Simulation summary

Crystal; Symmetry; Case; Method; Result
YHf3N4; P63/mmc; -; r2SCAN; bulk modulus B 243 GPa
(0 1 0) Bi2Zr5O13 surface; P21/c; -; HSE06, as a correction to r²SCAN; "ionization energy (HSE06) 6.11 eV; E_vac − EC (HSE06) 2.52 eV"
CaAs2O6; P-31m; -; SCAN; magnetic moment 0.00 μB per atom
PdAuRe2N4; P-3m1; -; r2SCAN; calculated VBM–CBM gap 0.00 eV
MoSi63; P-43m; -; r2SCAN; mean atomic volume 20.3 Å³ per atom
RhZnAl2; I4/mmm; -; r2SCAN; mean atomic volume 13.8 Å³ per atom
Sc4MgSb4Te; Immm; -; r²SCAN+rVV10; magnetic moment 0.00 μB per atom
(1 0 1) HfCoP surface; Pnma; -; RPBE; RPBE E_ads(N2, molecular) -0.96 eV
(NH4)3NaSn4F12; P1; (11-1) surface; r2SCAN; surface energy per unit area 0.13 J m⁻²
Ti3TaN4; R-3m; -; r2SCAN; bulk modulus B 306 GPa
Li3TlGa2O6; P-31m; -; r²SCAN+rVV10; magnetic moment 0.00 μB per atom
Cs2AgScCl6; Fm-3m; -; r²SCAN+rVV10; "theoretical density 3.75 g/cm³; E_hull (compound itself excluded from the hull) -19 meV/atom; cohesive energy per atom 3.86 eV per atom"
NaSc3Ga4Hf2N10; R3m; -; r2SCAN; ΔEf -1.39 eV per atom
Cu2InTe2; I4/mmm; -; r²SCAN+rVV10; bulk modulus B 38 GPa
Nb2PdSe6; C2/m; -; r²SCAN+rVV10; "theoretical density 6.36 g/cm³; E_hull (compound itself excluded from the hull) -4 meV/atom; cohesive energy per atom 4.61 eV per atom; density of states at the Fermi level 0.17 per eV per atom"
NaSrP; P-62m; -; the study of doping limits (r²SCAN+rVV10, against HSE06's band edges); "Fermi-level limit for hole doping, measured upward from the top of the valence band -0.29 eV; n-type doping limit below the conduction band minimum -0.09 eV"
In3Se4; R-3m; -; r²SCAN+rVV10; mean atomic volume 25.2 Å³ per atom
(0 0 1) GaAl3O6 surface; Pc; -; r2SCAN; surface energy per unit area 1.72 J m⁻²
(1 0 0) Zr2N surface; I41/amd; -; r²SCAN+rVV10; surface energy per unit area 2.03 J m⁻²
PbNi3O4; P4/nmm; -; r²SCAN+U; magnetic moment 0.00 μB per atom
LiNbN2; Pnma; -; r2SCAN; mean atomic volume 11.8 Å³ per atom
(10-14) AgAu3Bi2 surface; R-3m; -; r²SCAN+rVV10; surface energy per unit area 0.94 J m⁻²
(0 1 0) B2SO6 surface; Cc; -; r²SCAN+rVV10; surface energy per unit area 0.39 J m⁻²
Cs2Rb2CaIn2As4; Pccm; -; r²SCAN+rVV10; "Wulff-shape surface energy Σγ_hkl A_hkl/ΣA_hkl 0.22 J m⁻²; proportion of the equilibrium particle surface occupied by the dominant facet type 43 %; flatness of the equilibrium crystal shape 1.08; elongation of the equilibrium crystal shape 2.99; equilibrium morphology sphericity 0.74; energy of formation for a particle 5 nanometres in size -0.637 eV per atom"
CdIn2GeN4; Pmn21; -; r2SCAN; ΔEf -0.11 eV per atom
Cu2HgO4; I41/a; -; DD-r²SCANH with spin-orbit coupling; calculated VBM–CBM gap 1.15 eV
La4IrCu2Si3HCl; R3m; -; r2SCAN; ΔEf -0.98 eV per atom
Ag2HgSiTe3Se; Cm; -; r²SCAN+rVV10; bulk modulus B 38 GPa
Cs3RbLi3Te3; P4/nmm; -; r²SCAN+rVV10; "shear modulus 7 GPa; Young modulus 16 GPa"
CaFe4(AsO4)2(SO4)4; P-1; gap: HSE06, wavelength: 589, thickness: 500; r²SCAN+rVV10 with independent particles and HSE06's gap, at 589 nm; "index of refraction at λ = 589 nm (if hν is below the direct bandgap) 1.83; birefringence at 589 nm (if below the direct band gap) 0.064"
KGaAs4; Pnma; -; r2SCAN; magnetic moment 0.00 μB per atom
Hf3Au4Sn4; I-42m; -; r2SCAN; "shear modulus 44 GPa; Young modulus 115 GPa"